First-principles data

r²SCAN+rVV10 run on wurtzite Al0.83Sc0.17N with compensating vacancies on 4.17% of the cation sites and compensating vacancies on 4.17% of the N sites, stress-free, one quasi-random Al38Sc8N46 cell, single domain finished: frozen-ion piezoelectric constant e33 = -0.35 C m⁻², e33, ionic part = 2.50 C m⁻², clamped-ion elastic constant C33 = 368 GPa
r²SCAN+rVV10 run on wurtzite AlN with Mg on 16.7% of the cation sites and Zr on 16.7% of the cation sites, (0001) film at -2% biaxial strain, one quasi-random Al32Mg8Zr8N48 cell, single domain finished: frozen-ion piezoelectric constant e33 = -0.60 C m⁻², e33, ionic part = 2.40 C m⁻², clamped-ion elastic constant C33 = 421 GPa
r²SCAN+rVV10 run on polar orthorhombic (Pca21) Hf0.5Zr0.5O2 with La on 6.25% of the cation sites, Si on 3.12% of the cation sites and compensating vacancies on 1.56% of the O sites, stress-free, one quasi-random Zr15Hf14La2SiO63 cell, single domain, axis 1 the long one and 3 along the polarization as counted from fluorite finished: frozen-ion piezoelectric constant e33 = 0.53 C m⁻², e33, ionic part = -1.63 C m⁻², clamped-ion elastic constant C33 = 420 GPa
r²SCAN+rVV10 run on HfO₂:Sc (Pca2₁, 12.5% cation-site substitution, 3.12% of O sites vacant for charge balance), (111) film, +2% biaxial strain, Hf₂₈Sc₄O₆₂ SQS cell, single domain, axis 1 = long axis, axis 3 ∥ P (fluorite reference) finished: frozen-ion piezoelectric constant e33 = 0.54 C m⁻², e33, ionic part = -0.95 C m⁻², clamped-ion elastic constant C33 = 425 GPa
r²SCAN+rVV10 run on polar Pca2₁ HfO₂ with cation-site fractions of 12.5% Gd and 12.5% Ta, mechanically free, single Hf₂₄Gd₄Ta₄O₆₄ SQS, monodomain, long axis as 1, polarization as 3, sign of P taken from the fluorite reference finished: frozen-ion piezoelectric constant e33 = 0.62 C m⁻², e33, ionic part = -2.34 C m⁻², clamped-ion elastic constant C33 = 442 GPa
r²SCAN+rVV10 run on wurtzite GaN with Sc on 25% of the cation sites, (0001) film at -3% biaxial strain, one quasi-random Ga36Sc12N48 cell, single domain finished: frozen-ion piezoelectric constant e33 = -1.04 C m⁻², e33, ionic part = 1.77 C m⁻², clamped-ion elastic constant C33 = 427 GPa
r²SCAN+rVV10 run on HfO₂:Sr (Pca2₁, 3.12% cation-site substitution, 1.56% of O sites vacant for charge balance), (111) film, -2% biaxial strain, Hf₃₁SrO₆₃ SQS cell, single domain, axis 1 = long axis, axis 3 ∥ P (fluorite reference) finished: frozen-ion piezoelectric constant e33 = 0.57 C m⁻², e33, ionic part = -2.42 C m⁻², clamped-ion elastic constant C33 = 463 GPa
r²SCAN+rVV10 run on polar orthorhombic (Pca21) Hf0.5Zr0.5O2 with Ga on 6.25% of the cation sites and compensating vacancies on 1.56% of the O sites, (001) film at -2% biaxial strain, one quasi-random Hf15Zr15Ga2O63 cell, single domain, axis 1 the long one and 3 along the polarization as counted from fluorite finished: frozen-ion piezoelectric constant e33 = 0.62 C m⁻², e33, ionic part = -1.09 C m⁻², clamped-ion elastic constant C33 = 464 GPa
r²SCAN+rVV10 run on wurtzite AlN co-doped with Ca (12.5% of cation sites) and Ti (12.5% of cation sites), zero pressure, one Al₃₆Ca₆Ti₆N₄₈ SQS, single-domain state finished: frozen-ion piezoelectric constant e33 = -0.53 C m⁻², e33, ionic part = 2.21 C m⁻², clamped-ion elastic constant C33 = 399 GPa
r²SCAN+rVV10 run on polar orthorhombic (Pca21) Hf0.5Zr0.5O2 with Sr on 3.12% of the cation sites and compensating vacancies on 1.56% of the O sites, (111) film at +1% biaxial strain, one quasi-random Zr16Hf15SrO63 cell, single domain, axis 1 the long one and 3 along the polarization as counted from fluorite finished: frozen-ion piezoelectric constant e33 = 0.59 C m⁻², e33, ionic part = -1.96 C m⁻², clamped-ion elastic constant C33 = 417 GPa
r²SCAN+rVV10 run on Nd-substituted wurtzite AlN (33.3% cation-site substitution), zero pressure, one Al₃₂Nd₁₆N₄₈ SQS, single-domain state finished: frozen-ion piezoelectric constant e33 = -0.68 C m⁻², e33, ionic part = 2.15 C m⁻², clamped-ion elastic constant C33 = 350 GPa
r²SCAN+rVV10 run on Sc-substituted wurtzite AlN (8.33% cation-site substitution), (0001) film, -1% biaxial strain, one Al₄₄Sc₄N₄₈ SQS, single-domain finished: frozen-ion piezoelectric constant e33 = -0.52 C m⁻², e33, ionic part = 2.04 C m⁻², clamped-ion elastic constant C33 = 462 GPa
r²SCAN+rVV10 run on polar orthorhombic (Pca21) Hf0.5Zr0.5O2 with Mg on 3.12% of the cation sites and compensating vacancies on 1.56% of the O sites, (111) film at +2% biaxial strain, one quasi-random Zr16Hf15MgO63 cell, single domain, axis 1 the long one and 3 along the polarization as counted from fluorite finished: frozen-ion piezoelectric constant e33 = 0.58 C m⁻², e33, ionic part = -1.80 C m⁻², clamped-ion elastic constant C33 = 417 GPa
r²SCAN+rVV10 run on polar orthorhombic (Pca21) Hf0.5Zr0.5O2 with Sr on 6.25% of the cation sites and compensating vacancies on 3.12% of the O sites, (111) film at 0% biaxial strain, one quasi-random Hf15Zr15Sr2O62 cell, single domain, axis 1 the long one and 3 along the polarization as counted from fluorite finished: frozen-ion piezoelectric constant e33 = 0.54 C m⁻², e33, ionic part = -2.01 C m⁻², clamped-ion elastic constant C33 = 413 GPa
r²SCAN+rVV10 run on orthorhombic Pca2_1 ZrO₂ with Y and Ti on 12.5% and 6.25% of the cation sites and compensating V_O on 3.12% of the O sites, mechanically free, single Zr₂₆Y₄Ti₂O₆₂ SQS, monodomain, long axis as 1, polarization as 3, sign of P taken from the fluorite reference (remark: the polar phase is strongly distorted) finished: frozen-ion piezoelectric constant e33 = 0.46 C m⁻², e33, ionic part = -1.06 C m⁻², clamped-ion elastic constant C33 = 426 GPa
r²SCAN+rVV10 run on wurtzite GaN with Zn on 16.7% of the cation sites and Sn on 16.7% of the cation sites, stress-free, one quasi-random Ga32Zn8Sn8N48 cell, single domain finished: frozen-ion piezoelectric constant e33 = -0.83 C m⁻², e33, ionic part = 1.78 C m⁻², clamped-ion elastic constant C33 = 423 GPa
r²SCAN+rVV10 run on Hf₀.₅Zr₀.₅O₂:Mg (Pca2₁, 6.25% cation-site substitution, 3.12% of O sites vacant for charge balance), (111) film, 0% biaxial strain, Hf₁₅Zr₁₅Mg₂O₆₂ SQS cell, single domain, axis 1 = long axis, axis 3 ∥ P (fluorite reference) finished: frozen-ion piezoelectric constant e33 = 0.54 C m⁻², e33, ionic part = -1.45 C m⁻², clamped-ion elastic constant C33 = 439 GPa
r²SCAN+rVV10 run on polar o-phase (Pca21) HfO₂ containing uncompensated O vacancies at a site concentration of 4.69%, mechanically free, Hf₃₂O₆₁ cell, monodomain, long axis as 1, polarization as 3, sign of P taken from the fluorite reference finished: frozen-ion piezoelectric constant e33 = 0.62 C m⁻², e33, ionic part = -2.42 C m⁻², clamped-ion elastic constant C33 = 429 GPa
r²SCAN+rVV10 run on ZrO₂:Er (Pca2₁, 18.8% cation-site substitution, 4.69% of O sites vacant for charge balance), mechanically free, single Zr₂₆Er₆O₆₁ SQS, monodomain, long axis as 1, polarization as 3, sign of P taken from the fluorite reference (remark: the polar phase is strongly distorted; a more distorted form of the stress-free polar phase is lower) finished: frozen-ion piezoelectric constant e33 = 0.41 C m⁻², e33, ionic part = -0.36 C m⁻², clamped-ion elastic constant C33 = 425 GPa
r²SCAN+rVV10 run on polar orthorhombic (Pca21) ZrO2 with Sr on 3.12% of the cation sites and Ta on 6.25% of the cation sites, stress-free, one quasi-random Zr29Ta2SrO64 cell, single domain, axis 1 the long one and 3 along the polarization as counted from fluorite finished: frozen-ion piezoelectric constant e33 = 0.65 C m⁻², e33, ionic part = -2.32 C m⁻², clamped-ion elastic constant C33 = 420 GPa
r²SCAN+rVV10 run on Y-substituted wurtzite GaN (33.3% cation-site substitution), (0001) film, -3% biaxial strain, one Ga₃₂Y₁₆N₄₈ SQS, single-domain finished: frozen-ion piezoelectric constant e33 = -0.97 C m⁻², e33, ionic part = 1.97 C m⁻², clamped-ion elastic constant C33 = 366 GPa
r²SCAN+rVV10 run on wurtzite AlN with Ca on 16.7% of the cation sites and Hf on 16.7% of the cation sites, (0001) film at 0% biaxial strain, one quasi-random Al32Ca8Hf8N48 cell, single domain finished: frozen-ion piezoelectric constant e33 = -0.50 C m⁻², e33, ionic part = 2.24 C m⁻², clamped-ion elastic constant C33 = 373 GPa
r²SCAN+rVV10 run on ZrO₂:La (Pca2₁, 12.5% cation-site substitution, 3.12% of O sites vacant for charge balance), (111) film, 0% biaxial strain, Zr₂₈La₄O₆₂ SQS cell, single domain, axis 1 = long axis, axis 3 ∥ P (fluorite reference) (remark: the polar phase is strongly distorted) finished: frozen-ion piezoelectric constant e33 = 0.42 C m⁻², e33, ionic part = -0.86 C m⁻², clamped-ion elastic constant C33 = 416 GPa
r²SCAN+rVV10 run on polar orthorhombic ZrO₂ (space group Pca2_1) with 3.12% of the cations replaced by Ga and 1.56% of the anions replaced by F, mechanically free, single Zr₃₁GaO₆₃F SQS, monodomain, long axis as 1, polarization as 3, sign of P taken from the fluorite reference finished: frozen-ion piezoelectric constant e33 = 0.64 C m⁻², e33, ionic part = -2.34 C m⁻², clamped-ion elastic constant C33 = 426 GPa
r²SCAN+rVV10 run on polar orthorhombic (Pca21) ZrO2 with Sr on 6.25% of the cation sites and compensating vacancies on 3.12% of the O sites, stress-free, one quasi-random Zr30Sr2O62 cell, single domain, axis 1 the long one and 3 along the polarization as counted from fluorite finished: frozen-ion piezoelectric constant e33 = 0.55 C m⁻², e33, ionic part = -2.14 C m⁻², clamped-ion elastic constant C33 = 399 GPa
r²SCAN+rVV10 run on polar o-phase (Pca21) HfO₂ containing uncompensated O vacancies at a site concentration of 1.56%, epitaxial (001) film, 0% in-plane biaxial strain, Hf₃₂O₆₃ supercell, single domain, 1 = long axis, 3 = direction of P with fluorite as reference finished: frozen-ion piezoelectric constant e33 = 0.63 C m⁻², e33, ionic part = -2.14 C m⁻², clamped-ion elastic constant C33 = 447 GPa
r²SCAN+rVV10 run on noncentrosymmetric orthorhombic Pca2₁ polymorph of Hf₀.₅Zr₀.₅O₂, (111) film, +3% biaxial strain, Hf₁₆Zr₁₆O₆₄ SQS cell, single domain, axis 1 = long axis, axis 3 ∥ P (fluorite reference) finished: frozen-ion piezoelectric constant e33 = 0.61 C m⁻², e33, ionic part = -2.46 C m⁻², clamped-ion elastic constant C33 = 418 GPa
r²SCAN+rVV10 run on polar orthorhombic (Pca21) Hf0.5Zr0.5O2 with Gd on 12.5% of the cation sites and compensating vacancies on 3.12% of the O sites, (111) film at 0% biaxial strain, one quasi-random Hf14Zr14Gd4O62 cell, single domain, axis 1 the long one and 3 along the polarization as counted from fluorite finished: frozen-ion piezoelectric constant e33 = 0.50 C m⁻², e33, ionic part = -1.25 C m⁻², clamped-ion elastic constant C33 = 417 GPa
r²SCAN+rVV10 run on HfO₂:Pb (Pca2₁, 3.12% cation-site substitution, 1.56% of O sites vacant for charge balance), mechanically free, single Hf₃₁PbO₆₃ SQS, monodomain, long axis as 1, polarization as 3, sign of P taken from the fluorite reference finished: frozen-ion piezoelectric constant e33 = 0.62 C m⁻², e33, ionic part = -1.95 C m⁻², clamped-ion elastic constant C33 = 440 GPa
r²SCAN+rVV10 run on wurtzite Al₀.₆₇Sc₀.₃₃N co-doped with Zn (8.33% of cation sites) and Hf (8.33% of cation sites), zero pressure, one Al₂₄Sc₁₆Hf₄Zn₄N₄₈ SQS, single-domain state (remark: functionals disagree widely) finished: frozen-ion piezoelectric constant e33 = -0.52 C m⁻², e33, ionic part = 3.69 C m⁻²
r²SCAN+rVV10 run on wurtzite AlN co-doped with Mg (4.17% of cation sites) and Si (4.17% of cation sites), zero pressure, one Al₄₄Mg₂Si₂N₄₈ SQS, single-domain state finished: frozen-ion piezoelectric constant e33 = -0.43 C m⁻², e33, ionic part = 1.92 C m⁻², clamped-ion elastic constant C33 = 472 GPa
r²SCAN+rVV10 run on wurtzite GaN co-doped with Sr (4.17% of cation sites) and Ti (4.17% of cation sites), zero pressure, one Ga₄₄Sr₂Ti₂N₄₈ SQS, single-domain state finished: frozen-ion piezoelectric constant e33 = -0.89 C m⁻², e33, ionic part = 1.73 C m⁻², clamped-ion elastic constant C33 = 430 GPa